Calculated properties

crystal; case; theory; remark; result
Si27C18O45H54 model of organosilicate glass (SiCOH) with a methyl-to-silicon ratio of 2:3; reaction Si-O + HCl → Si-Cl + H-O of one molecule with one Si-O bond, state: product, site: one bond picked for low E_TS, r = 1.65 Å, attacked Si coordination: 3 O + 1 C, leaving O coordination: 2 Si at 127° to the bond; r2SCAN+rVV10; the glass is a bond-switching model; "r(Si_attacked–O_leaving) 3.37 Å; Si···Cl separation of the attacked centre and the guest molecule's Cl 2.08 Å; distance between the attacking molecule's chlorine and the transferring hydrogen 2.31 Å; interatomic distance between the departing O and the migrating H 0.96 Å"
carbon-doped oxide (SiCOH) with one CH3 per Si (amorphous Si22C22O33H66 model); reaction Si-O + H2 → Si-H + H-O of one molecule with one Si-O bond, with the unreacted molecule next to a single site chosen for low TS energy (bond length 1.64 Å, attacked Si bound to 2 O and 2 C, leaving O bound to 2 Si at 137° to the bond); r2SCAN+rVV10; the glass is a bond-switching model; "r(Si_attacked–O_leaving) 1.64 Å; distance between the attacked Si and the attacking H of the molecule 4.12 Å; H–H separation between the attacking and transferring atoms of the molecule 0.74 Å; interatomic distance between the departing O and the migrating H 2.81 Å"
phosphosilicate glass with one P to eight Si (modelled as Si32P4O74); reaction Si-O + NH3 → Si-NH2 + H-O of one molecule with one Si-O bond, at one 1.61 Å bond picked as typical, with the attacked Si bonded to 4 O, and the leaving O to 2 Si at an angle of 156° to the bond, at the transition state; r2SCAN+rVV10; "the glass is a bond-switching model; the attacked bond doesn't fully break; a higher saddle may lie on the way"; "r(Si_attacked–O_leaving) 2.50 Å; Si···N separation of the attacked centre and the guest molecule's N 1.79 Å; distance between the attacking molecule's nitrogen and the transferring hydrogen 1.12 Å; interatomic distance between the departing O and the migrating H 1.36 Å"
SiO2 with an amorphous structure; reaction Si-O + HBr → Si-Br + H-O of one molecule with one Si-O bond, product structure from scission of a representative 1.62 Å bond in a 128° Si–O–Si bridge, target Si originally bound to 4 O, departing O to 2 Si; r2SCAN+rVV10; a learned potential made the glass; "r(Si_attacked–O_leaving) 2.54 Å; Si···Br separation of the attacked centre and the guest molecule's Br 2.22 Å; distance between the attacking molecule's bromine and the transferring hydrogen 2.74 Å; interatomic distance between the departing O and the migrating H 0.97 Å"
HfSiO4 with an amorphous structure; reaction Si-O + H2 → Si-H + H-O of one molecule with one Si-O bond, at one 1.62 Å bond picked for a low transition state, with the attacked Si bonded to 4 O, and the leaving O to 1 Si and 2 Hf at angles of 98° and 155° to the bond, in the product; r2SCAN+rVV10; "a learned potential made the glass; other bonds change too; the attacked bond doesn't fully break"; "r(Si_attacked–O_leaving) 1.71 Å; distance between the attacked Si and the attacking H of the molecule 1.58 Å; H–H separation between the attacking and transferring atoms of the molecule 1.90 Å; interatomic distance between the departing O and the migrating H 0.98 Å"
MgSiO3 with an amorphous structure; reaction Si-O + H2O → Si-OH + H-O of one molecule with one Si-O bond, at one 1.6 Å bond picked for a low transition state, with the attacked Si bonded to 4 O, and the leaving O to 1 Si and 3 Mg at angles of 116°, 118° and 139° to the bond, at the transition state; r2SCAN+rVV10; "a learned potential made the glass; other bonds change too; the attacked bond doesn't fully break"; "r(Si_attacked–O_leaving) 1.68 Å; Si···O separation of the attacked centre and the guest molecule's O 2.25 Å; distance between the attacking molecule's oxygen and the transferring hydrogen 1.96 Å; interatomic distance between the departing O and the migrating H 0.99 Å"
organosilicate glass (SiCOH) with CH2 as a quarter of its bridges (modelled as Si32C16O48H32); reaction Si-O + HCl → Si-Cl + H-O of one molecule with one Si-O bond, at one 1.63 Å bond picked for a low transition state, with the attacked Si bonded to 2 O and 2 C, and the leaving O to 2 Si at an angle of 134° to the bond, in the product; r2SCAN+rVV10; "the glass is a bond-switching model; the attacked bond doesn't fully break"; "r(Si_attacked–O_leaving) 1.81 Å; Si···Cl separation of the attacked centre and the guest molecule's Cl 2.38 Å; distance between the attacking molecule's chlorine and the transferring hydrogen 3.65 Å; interatomic distance between the departing O and the migrating H 0.98 Å"
Si30C10O55H30 model of organosilicate glass (SiCOH) with a methyl-to-silicon ratio of 1:3; reaction Si-O + NH3 → Si-NH2 + H-O of one molecule with one Si-O bond, unreacted molecule beside one Si–O bond (1.63 Å, chosen for a low saddle-point energy), Si under attack 4-fold coordinated by O, leaving O 2-fold by Si at 126° to the bond; r2SCAN+rVV10; the glass is a bond-switching model; "r(Si_attacked–O_leaving) 1.63 Å; Si···N separation of the attacked centre and the guest molecule's N 5.19 Å; distance between the attacking molecule's nitrogen and the transferring hydrogen 1.02 Å; interatomic distance between the departing O and the migrating H 4.60 Å"
Na2Si2O5 with an amorphous structure; reaction Si-O + H2O → Si-OH + H-O of one molecule with one Si-O bond, at one 1.56 Å bond picked as typical, with the attacked Si bonded to 4 O, and the leaving O to 1 Si and 3 Na at angles of 112°, 113° and 144° to the bond, with the molecule beside it, before it reacts; r2SCAN+rVV10; "a learned potential made the glass; other bonds change too"; "r(Si_attacked–O_leaving) 1.56 Å; Si···O separation of the attacked centre and the guest molecule's O 4.91 Å; distance between the attacking molecule's oxygen and the transferring hydrogen 0.98 Å; interatomic distance between the departing O and the migrating H 3.10 Å"
Al2SiO5 with an amorphous structure; reaction Si-O + H2O → Si-OH + H-O of one molecule with one Si-O bond, product structure from scission of a representative 1.61 Å bond in a 144° Si–O–Si bridge, target Si originally bound to 4 O, departing O to 2 Si; r2SCAN+rVV10; a learned potential made the glass; "r(Si_attacked–O_leaving) 2.76 Å; Si···O separation of the attacked centre and the guest molecule's O 1.66 Å; distance between the attacking molecule's oxygen and the transferring hydrogen 2.30 Å; interatomic distance between the departing O and the migrating H 0.98 Å"
FSG dielectric (SiOF) with [F] = 7 at.% (Si36F8O68); reaction Si-O + HF → Si-F + H-O of one molecule with one Si-O bond, at one 1.63 Å bond picked for a low product, with the attacked Si bonded to 4 O, and the leaving O to 2 Si at an angle of 123° to the bond, in the product; r2SCAN+rVV10; the glass is a bond-switching model; "r(Si_attacked–O_leaving) 3.27 Å; Si···F separation of the attacked centre and the guest molecule's F 1.58 Å; distance between the attacking molecule's fluorine and the transferring hydrogen 3.14 Å; interatomic distance between the departing O and the migrating H 0.97 Å"
Zn2SiO4 with an amorphous structure; reaction Si-O + H2O → Si-OH + H-O of one molecule with one Si-O bond, at one 1.66 Å bond picked as typical, with the attacked Si bonded to 4 O, and the leaving O to 2 Si and 1 Zn at angles of 120° and 121° to the bond, in the product; r2SCAN+rVV10; "a learned potential made the glass; other bonds change too"; "r(Si_attacked–O_leaving) 2.99 Å; Si···O separation of the attacked centre and the guest molecule's O 1.62 Å; distance between the attacking molecule's oxygen and the transferring hydrogen 2.35 Å; interatomic distance between the departing O and the migrating H 1.11 Å"
borosilicate glass (Si30B8O72 model, Si:B = 15:4); reaction Si-O + HF → Si-F + H-O of one molecule with one Si-O bond, at one 1.63 Å bond picked for a low product, with the attacked Si bonded to 4 O, and the leaving O to 1 B and 1 Si at an angle of 137° to the bond, in the product; r2SCAN+rVV10; the glass is a bond-switching model; "r(Si_attacked–O_leaving) 2.89 Å; Si···F separation of the attacked centre and the guest molecule's F 1.60 Å; distance between the attacking molecule's fluorine and the transferring hydrogen 2.07 Å; interatomic distance between the departing O and the migrating H 0.97 Å"
amorphous SiOC (9 at.% C, no H, modeled as Si42C10O64); reaction Si-O + H2 → Si-H + H-O of one molecule with one Si-O bond, product structure from scission of a representative 1.61 Å bond in a 129° Si–O–Si bridge, target Si originally bound to 4 O, departing O to 2 Si; r2SCAN+rVV10; "the glass is a bond-switching model; the attacked bond doesn't fully break"; "r(Si_attacked–O_leaving) 2.02 Å; distance between the attacked Si and the attacking H of the molecule 1.47 Å; H–H separation between the attacking and transferring atoms of the molecule 3.12 Å; interatomic distance between the departing O and the migrating H 0.99 Å"
Hf2Si2O5N2 with an amorphous structure; reaction Si-O + HF → Si-F + H-O of one molecule with one Si-O bond, at one 1.59 Å bond picked as typical, with the attacked Si bonded to 2 O and 2 N, and the leaving O to 1 Si and 1 Hf at an angle of 171° to the bond, at the transition state; r2SCAN+rVV10; "a learned potential made the glass; other bonds change too; the attacked bond doesn't fully break"; "r(Si_attacked–O_leaving) 1.70 Å; Si···F separation of the attacked centre and the guest molecule's F 2.01 Å; distance between the attacking molecule's fluorine and the transferring hydrogen 1.48 Å; interatomic distance between the departing O and the migrating H 1.02 Å"
amorphous Si2N2O; reaction Si-O + H2O → Si-OH + H-O of one molecule with one Si-O bond, at one 1.63 Å bond picked for a low transition state, with the attacked Si bonded to 3 O and 1 N, and the leaving O to 2 Si at an angle of 120° to the bond, in the product; r2SCAN+rVV10; "a learned potential made the glass; the attacked bond doesn't fully break"; "r(Si_attacked–O_leaving) 1.94 Å; Si···O separation of the attacked centre and the guest molecule's O 1.66 Å; distance between the attacking molecule's oxygen and the transferring hydrogen 2.55 Å; interatomic distance between the departing O and the migrating H 1.00 Å"
non-crystalline SiO2 with 1 mol of OH per 6 mol of Si (simulation cell Si36O75H6); reaction Si-O + H2 → Si-H + H-O of one molecule with one Si-O bond, product structure from scission of a representative 1.61 Å bond in a 134° Si–O–Si bridge, target Si originally bound to 4 O, departing O to 2 Si; r2SCAN+rVV10; the glass is a bond-switching model; "r(Si_attacked–O_leaving) 3.30 Å; distance between the attacked Si and the attacking H of the molecule 1.45 Å; H–H separation between the attacking and transferring atoms of the molecule 2.16 Å; interatomic distance between the departing O and the migrating H 0.97 Å"
SiOₓ (amorphous, x = 1.75, cell formula Si40O70); reaction Si-O + H2O → Si-OH + H-O of one molecule with one Si-O bond, in the pre-reactive complex for attack at Si in 4-fold O coordination, at a typical 1.63 Å bond to a leaving O that links 2 Si at an angle of 139°; r2SCAN+rVV10; the glass is a bond-switching model; "r(Si_attacked–O_leaving) 1.62 Å; Si···O separation of the attacked centre and the guest molecule's O 3.23 Å; distance between the attacking molecule's oxygen and the transferring hydrogen 0.97 Å; interatomic distance between the departing O and the migrating H 3.80 Å"
BPSG with an atomic ratio B:P:Si = 3:2:14 (modeled as Si28B6P4O75); reaction Si-O + HF → Si-F + H-O of one molecule with one Si-O bond, product structure from scission of a representative 1.61 Å bond in a 150° Si–O–Si bridge, target Si originally bound to 4 O, departing O to 2 Si; r2SCAN+rVV10; the glass is a bond-switching model; "r(Si_attacked–O_leaving) 2.92 Å; Si···F separation of the attacked centre and the guest molecule's F 1.58 Å; distance between the attacking molecule's fluorine and the transferring hydrogen 3.21 Å; interatomic distance between the departing O and the migrating H 0.96 Å"